Calculated properties

## holmium rhenium oxide Ho₃ReO₇ in C222₁, no. 20
DFT-r2SCAN results
mean-field ordering temperature excluding 4f moments: 117 K
Curie-Weiss temperature ΘCW (4f moments not included): -91 K
spin-wave velocity vsw (maximum): 18 km s⁻¹